First-principles data

* C22H16N2O8 [P-1]: r²SCAN+rVV10 N 2p orbital occupancy per atom 3.5, occupied N 2p band center relative to the valence band maximum -6.31 eV
* K2Cd2PoO6 [C2/m]: r²SCAN K 3p orbital occupancy per atom 6.0, occupied K 3p band center relative to the valence band maximum -12.11 eV, Cd 4d orbital occupancy per atom 10, occupied Cd 4d band center relative to the valence band maximum -6.34 eV, Po 6p orbital occupancy per atom 1.4, occupied Po 6p band center relative to the valence band maximum -4.16 eV